Simulation summary

When Mn (space group No. 223) is calculated with r²SCAN, the density of states within about 0.2 eV of the Fermi level is 1.638 states/eV per atom.
When CaPdAuAg (space group I-4m2) is calculated with optB88-vdW, the density of states within about 0.2 eV of the Fermi level is 0.261 states/eV per atom and the mean Fermi velocity is 8.918 10⁵ m/s.
We ran HISS on the Ba₂PtGa (112̄0) surface (space group No. 160) (6.7 Å film) and found that its density of states within about 0.2 eV of the Fermi level is 0.832 states/eV per atom.
When the LaPtAlSi₂ (100) surface (space group No. 107) (10.9 Å film) is calculated with HSE06, the density of states within about 0.2 eV of the Fermi level is 0.254 states/eV per atom.
When the V₄N₂PAs (112̄0) surface (space group No. 187) (7.5 Å film) is calculated with HSEsol, the density of states within about 0.2 eV of the Fermi level is 0.328 states/eV per atom.
When the AuCu3-type YbIn₃ (111) surface (13.2 Å film) is calculated with HSE06, the density of states within about 0.2 eV of the Fermi level is 0.494 states/eV per atom.
When the (100) surface of Cr4Fe5 (space group I4/mmm) (8.3 Å film) is calculated with PBEsol (remark: doubtful), the density of states within about 0.2 eV of the Fermi level is 1.014 states/eV per atom, the spin polarisation near the Fermi level is -11.05 % and the largest spin moment on one atom is 2.307 μB.
When TiIr4Al5 (space group P4/mmm) is calculated with rev-vdW-DF2, the density of states within about 0.2 eV of the Fermi level is 0.269 states/eV per atom.
We ran mBEEF on the (010) surface of MoPt5 (space group Cmmm) (5.9 Å film) and found that its density of states within about 0.2 eV of the Fermi level is 1.366 states/eV per atom.
We ran PBEsol on the Mg₃La₃Au₂In (101̄0) surface (space group No. 189) (13.1 Å film) and found that its density of states within about 0.2 eV of the Fermi level is 0.777 states/eV per atom.
We ran HSE06 on the LuZn₂ (110) surface (space group No. 74) (9.1 Å film) and found that its density of states within about 0.2 eV of the Fermi level is 0.474 states/eV per atom.
We ran r²SCAN on the D024 TiNi₃ (0001) surface (6.2 Å film) and found that its density of states within about 0.2 eV of the Fermi level is 1.209 states/eV per atom.
We ran HSEsol on TaPd₂ (space group No. 139) and found that its density of states within about 0.2 eV of the Fermi level is 0.320 states/eV per atom and its mean Fermi velocity is 5.948 10⁵ m/s.
We ran LDA on VPdAu (space group No. 107) and found that its density of states within about 0.2 eV of the Fermi level is 1.005 states/eV per atom and its mean Fermi velocity is 3.352 10⁵ m/s.
We ran optB88-vdW on the (11-20) surface of YRhAl4Ge2 (space group R-3m) (4.1 Å film) and found that its density of states within about 0.2 eV of the Fermi level is 0.310 states/eV per atom.
When the (10-10) surface of Ca3CuIn3Si2 (space group P-62m) (12.5 Å film) is calculated with HSE06, the density of states within about 0.2 eV of the Fermi level is 0.241 states/eV per atom.